DFT results

formula  space group  case  method  mean outward displacement of first-shell atoms from the defect site [Å]  largest displacement magnitude among host-lattice atoms [Å]
Ti3S5Te  P3m1  neutral sulfur vacancy (site 5 of 5), 36-atom simulation cell  r²SCAN+D3(BJ)  0.232  0.236